DFT results

Compound  Case  Functional  Remark  Quadrupole coupling C_Q of ²H [MHz]  Field-gradient asymmetry η
amorphous InGaZnO4 of low density (5.24 g/cm³)  H atom (of a hydroxyl; nearest O at 0.962 and 2.98 Å; its O has Zn at 2.05 Å (which has 4 O), In at 2.16 Å (5 O)) at interstitial H (charge -1; as a hydroxyl; nearest metals Zn at 2.7 Å, In at 2.8 Å, Ga at 2.8 Å, In at 3.0 Å and Zn at 3.1 Å)  DFT-r2SCAN  such values missed their lab check, which had only other elements; a learned potential made the glass; metals trap two of the electrons, and in HSE06 such forms are almost never as stable as charge +1; includes a lasting rearrangement of the glass  0.317  0.04